Ba$_2$Zn$_3$Al$_2$ (space group C2/m, #12)
functional: r2SCAN
shortest Zn–Zn bond length: 2.60 Å
d$_{NN}$(Zn–Al): 2.63 Å
d$_{NN}$(Ba–Zn): 3.37 Å

Gd$_4$Mo$_4$O$_{11}$ (space group Pbam, #55)
functional: HSE06
calculated smallest direct band-gap energy E$_g$,dir: 1.19 eV

Y$_4$Ni$_2$Zn$_3$ (space group P2/m, #10)
functional: r2SCAN
Fermi-level density of states: 0.63 per eV per atom

BaYCo$_4$O$_7$ (space group Cmc2$_1$, #36)
functional: r²SCAN+U
separation of the two highest valence bands in the VBM spin channel: 0.00 eV

Pd$_2$PtTe$_6$ (space group C2/m, #12)
functional: r²SCAN+rVV10
mean Bader atomic volume of palladium: 17.8 Å3
mean Bader atomic volume of platinum: 20.3 Å3
mean Bader atomic volume of tellurium: 30.7 Å3

LaHoPdTe3 (space group P21/m)
functional: r²SCAN+rVV10
plasma frequency ω$_p$: 0.45 eV
RMS Fermi velocity: 2.51 ×10⁵ m/s
ρ$_0$ × λ: 649 ×10⁻¹⁶ Ω m²
smallest principal plasma frequency: 0.23 eV
highest plasma frequency ω$_p$ in any direction: 0.56 eV
best-axis ρλ: 420 ×10⁻¹⁶ Ω m²

SrY3Ir8 (space group R3m)
functional: r2SCAN
mean Bader effective charge Q$_B$ of Sr: 1.28 e
mean Bader effective charge Q$_B$ of Y: 1.76 e
mean Bader effective charge Q$_B$ of Ir: -0.82 e

V2Rh3Ir3 (space group P-6m2)
functional: r2SCAN
V 3d partial density of states at the Fermi level per eV per V atom: 0.35
Rh 4d partial density of states at the Fermi level per eV per Rh atom: 0.44
Ir 5d partial density of states at the Fermi level per eV per Ir atom: 0.36

La$_2$Pt$_7$Al$_{12}$ (space group P-6, #174)
functional: r2SCAN
reflectance (λ = 450 nm): 45 %
reflectance (λ = 550 nm): 48 %
reflectance (λ = 633 nm): 52 %
reflectance (λ = 650 nm): 53 %

Bi$_2$InTaO$_7$ (space group Imma, #74)
functional: r2SCAN
Bi 6s electron count per atom (filled states): 1.8
normalized first moment of the occupied Bi 6s projected density of states about the VBM: -8.38 eV
Bi 6p electron count per atom (filled states): 1.2
normalized first moment of the occupied Bi 6p projected density of states about the VBM: -3.81 eV
In 5s electron count per atom (filled states): 0.5
normalized first moment of the occupied In 5s projected density of states about the VBM: -4.91 eV

PtGeAs (space group P2$_1$/c, #14)
functional: r2SCAN
stiffness coefficient c$_{11}$: 245 GPa
stiffness coefficient c$_{12}$: 71.0 GPa
stiffness coefficient c$_{13}$: 80.5 GPa
stiffness coefficient c$_{22}$: 322 GPa
stiffness coefficient c$_{23}$: 69.5 GPa
stiffness coefficient c$_{33}$: 251 GPa

Ti$_2$Ta (space group P6/mmm, #191)
functional: r2SCAN
plasma frequency ω$_p$: 3.55 eV
RMS Fermi velocity: 3.42 ×10⁵ m/s
ρ$_0$ × λ: 14.4 ×10⁻¹⁶ Ω m²
smallest principal plasma frequency: 3.20 eV
highest plasma frequency ω$_p$ in any direction: 4.15 eV
best-axis ρλ: 11.2 ×10⁻¹⁶ Ω m²

YRuRhGe2 (space group I-4m2)
functional: r2SCAN
V$_{zz}$(Y): -6.24 ×10²¹ V/m²
EFG asymmetry (Y): 0.00
V$_{zz}$(Rh): 1.92 ×10²¹ V/m²
EFG asymmetry (Rh): 0.00
V$_{zz}$(Ge): 5.06 ×10²¹ V/m²
EFG asymmetry (Ge): 0.75

Y$_3$Ag$_3$TeS$_8$ (space group R-3m, #166)
functional: r2SCAN
E$_g$ (r2SCAN, no SOC): 1.65 eV

CaAu7 (space group Fm-3m)
functional: r2SCAN
lightness in the CIE L*a*b* color space: 86
a* coordinate in CIELAB color space: 3
color parameter b*: 9
chroma in the CIE L*a*b* colour space: 9

Ba$_2$ScPuS$_6$ (space group P2$_1$/c, #14)
functional: r²SCAN+rVV10
DOS effective mass m$_d$* of the conduction band: 9.5 m_e
N$_c$ at room temperature: 7.3e+20 cm^-3
gap to the next-higher conduction band in the same spin channel: 0.00 eV
hole effective mass: 3.4 m_e
valence band DOS mass: 5.9 m_e
effective density of states in the valence band at room temperature: 3.6e+20 cm^-3